With HSE06 (relaxed in HSE06), we obtain for an H at an O vacancy site in amorphous In Ga oxide with In and Ga in the atomic ratio 2:1 (remark: a learned potential made the glass; not checked against measurements; leaves out levels buried in the valence band; some of its traps are shallow in r2SCAN, and may ionise in a larger cell) a site-to-site standard deviation of the filled Kohn-Sham defect level, q = -1 of 0.32 eV.